fluorinated wurtzite ZnO(10-10), with 11.9 F per nm², surface Zn atom (bonded to 2 O and 2 F, and to O of the adsorbate; 2.6 Å below the adsorbate-free surface's top heavy atom) beside reacted acetylacetone (enol) (split into C5H7O2 (on Zn) and H (on O)), coverage 0.75 per nm² | PBEsol ΔSCF on r²SCAN+rVV10 geometries (remark: its lab check passed, but had no case like this; the surface is metastable, as it has a lower form; its calibration, in a metal, may not carry over; other products may be lower) | BE(Zn 2p3/2) relative to E_vac of the surface prior to adsorption (single-line experimental calibration): 1028.27 eV